Fr₂NaCmI₆ in Fm-3m, No. 225 was studied in r2SCAN+rVV10, where its Cm–I nearest-neighbor distance equals 3.05 Å, its minimum sodium–iodine bond distance d_min equals 3.07 Å and its minimum francium–iodine bond distance d_min equals 4.32 Å.

Within r2SCAN+rVV10, thallium lead plutonium sulfide (Tl₃PbPu₂S₆) in C2/m, No. 12 is found to have a saturation magnetization of 0.32 T and a spin polarization at the Fermi level of 100 %.

the V-Ir-Pt compound V₂Ir₃Pt in Cmmm, No. 65 was studied in r²SCAN, where its σ_abs/V for a small spherical nanoparticle in water at λ = 400–700 nm equals 7.0 μm²/μm³ and its σ_abs/V for a small spherical nanoparticle in water at λ = 700–1350 nm equals 2.6 μm²/μm³.

potassium sodium plutonium selenide (KNaPuSe₃) in P2₁/m, No. 11 was studied in r2SCAN+rVV10 shifted to the HSE06 gap, where its RI at 589 nm (along b) equals 1.74, its n (λ = 589 nm, E at 13° to c) equals 2.19 and its n (λ = 589 nm, E at 11° to a) equals 2.39.

Within r²SCAN, calcium nickel silicide (CaNi₄Si₂) in P4₂/mnm, No. 136 is found to have an ε_2 at 3 eV excluding the intraband (Drude) term of 8.7 and an ε_2 at 5 eV excluding the intraband (Drude) term of 6.2.

Within r²SCAN, the Sc-Ru-Pb compound Sc₅Ru₄Pb in P4/mmm, No. 123 is found to have a mean atomic volume of 17.9 Å^3/atom.

Au2InAl3 in P-4m2 was studied in r²SCAN, where its mean atomic volume equals 19.4 Å^3/atom.

Within r2SCAN+rVV10, BiClTe in P3m1, No. 156 is found to have a basal-plane hole effective mass of 1.0 mₑ and a m_h* along c of 0.85 mₑ.